DFT results

* BaNiF$_6$(11$\bar{2}$0) surface (R$\bar{3}$m), 11.0 Å film: DFT-HSE06 calculated minimum direct energy gap 3.866 eV
* Ta2W (C2/m): r²SCAN+D3(BJ)-ATM+SOC electronic DOS in a window of about ±0.4 eV centered on the Fermi energy 0.944 states/eV per atom
* BiAs$_2$S$_4$ (P1), germanium incorporated on the arsenic sublattice (site 4 of 4), 1 in 8: DFT (LDA) substitutional energy 0.22 eV
* V$_2$O$_3$(001) surface (C2/m), 12.9 Å film: DFT-PBEsol electronic DOS in a window of about ±0.2 eV centered on the Fermi energy 0.603 states/eV per atom, degree of spin polarisation around E$_F$ 18.87 %, largest on-site spin moment 0.905 μB
* Cu$_2$Ni$_2$Zn$_4$SiGe (P2/m): DFT-r2SCAN average distance from Ge to its 6 nearest neighbors 2.400 Å, average distance from Si to its 6 nearest neighbors 2.344 Å
* La$_2$AgIn$_3$ (P3m1), neutral indium on the silver site, 36-atom cell: BEEF-vdW electronic DOS in a window of about ±0.4 eV centered on the Fermi energy 0.551 states/eV per atom
* SrNiGe$_3$(100) surface (I4mm), 6.5 Å film: DFT-PBEsol (remark: doubtful) electronic DOS in a window of about ±0.2 eV centered on the Fermi energy 0.496 states/eV per atom
* Mo$_3$Co$_3$Al$_2$(10$\bar{1}$0) surface (R32), 8.0 Å film: r²SCAN+rVV10 electron work function 4.57 eV
* CaMgLaAg (P4mm): DFT-PBEsol bulk modulus 37 GPa
* L11 PdAg (R-3m), In substituting for Pd, 1 in 16: rev-vdW-DF2 (remark: doubtful: it includes the strain energy of another functional's geometry) substitutional energy -0.92 eV
* monoclinic NaSbS$_2$(001) surface, 8.5 Å film: DFT-PBEsol conduction band minimum below the vacuum level 4.17 eV
* delafossite LaCuO$_2$, selenium incorporated on the copper sublattice, 1 in 8: DFT-r2SCAN net spin magnetisation per cell 1 μB
* Cd2ZnSe3 (P3m1), (11-20) surface, 10.5 Å film: PBEsol+D3 (remark: doubtful: it includes the strain energy of another functional's geometry) surface energy γ 0.48 J/m²
* Mg$_2$Pd$_3$Zn(110) surface (P4/mmm), 4.2 Å film: DFT-HSE06 electron work function 4.00 eV
* Ti$_3$MoIr(001) surface (Cmcm), 8.8 Å film: DFT-r2SCAN electronic DOS in a window of about ±0.2 eV centered on the Fermi energy 0.824 states/eV per atom
* Pb3S2Br2 (C2/m): MS-PBEl (remark: doubtful: it includes the strain energy of another functional's geometry) E$_{form}$ -0.65 eV/atom
* Ru$_5$Co (R32): DFT-PBEsol electronic DOS in a window of about ±0.2 eV centered on the Fermi energy 0.973 states/eV per atom
* Ba$_2$Au$_3$SnSb$_4$ (C222), yttrium incorporated on the barium sublattice, 1 in 6: SOGGA11 (remark: doubtful: it includes the strain energy of another functional's geometry) substitutional energy 0.93 eV
* In$_2$HfSiO$_7$ (Cm), lead incorporated on the indium sublattice, 1 in 6: DFT-r2SCAN substitutional energy 2.39 eV
* LaIrCoO$_6$(11$\bar{2}$0) surface (P312), 10.1 Å film: DFT-PBEsol magnetization M 0.22 Bohr magnetons per atom
* YGaAl$_6$N$_8$ (P$\bar{4}$2m), calcium incorporated on the yttrium sublattice, 1 in 4: PET-OMat-S (machine-learned potential) substitutional energy 2.21 eV
* ScPdIn$_2$(001) surface (Cmcm), 7.3 Å film: DFT-PBEsol electronic DOS in a window of about ±0.2 eV centered on the Fermi energy 0.679 states/eV per atom
* K$_8$Sc$_4$In$_4$PO$_{15}$ (Cm): MS-B86bl calculated width of the largest electronic gap close to E$_F$ 1.838 eV, calculated occupied-unoccupied gap 0.602 eV
* CdI$_3$ (C2): DFT-HSE06 (remark: doubtful: it relaxed to a cell whose proportions differ from the given one's by over 8%) calculated width of the largest electronic gap close to E$_F$ 3.008 eV, calculated occupied-unoccupied gap 3.008 eV
* TlF$_3$(100) surface (Pnma), 8.8 Å film: DFT-HSE06 conduction band minimum below the vacuum level 6.86 eV
* Li$_4$Tl$_2$ICl$_5$ (I$\bar{4}$2m): DFT-HSE06 elastic-constant Debye temperature T$_D$ 151.2 K
* Sr2O5I (C2), (100) surface, 4.5 Å film: vdW-DF-cx electron work function 2.46 eV
* Mg$_3$Y$_3$AuAgCu (P3), neutral interstitial silver, 27-atom cell, from the pure elements: r²SCAN+SOC (remark: doubtful: it includes the strain energy of another functional's geometry) formation energy E$_f$ 1.34 eV
* Sr2MnFeO6 (P4/mmm): DFT-r2SCAN (remark: doubtful) degree of spin polarisation around E$_F$ 40.28 %
* Ti$_2$Nb$_2$CN$_3$(110) surface (P4mm), 8.7 Å film: DFT-HSE06 calculated band gap E$_g$ 0.00 eV
* La$_3$Au$_8$Al$_3$ (P$\bar{1}$), neutral vacant lanthanum site (8-fold site), 28-atom cell, from the pure elements: vdW-DF2 (remark: doubtful: it includes the strain energy of another functional's geometry) formation energy E$_f$ 2.40 eV
* MgScAu$_2$(110) surface (Fm$\bar{3}$m), 14.0 Å film: DFT-HSE06 electronic DOS in a window of about ±0.2 eV centered on the Fermi energy 0.452 states/eV per atom